r2SCAN run on rhombohedral HfH₂Te (space group R3m, No. 160) finished: rms displacement along one axis at 0 K (Hf) = 0.030 Å, rms displacement along one axis at 0 K (H) = 0.140 Å, rms displacement along one axis at 0 K (Te) = 0.033 Å
r2SCAN run on cubic V₈C₇ (space group P4₃32, No. 212) finished: rms displacement along one axis at 0 K (V) = 0.035 Å, rms displacement along one axis at 0 K (C) = 0.049 Å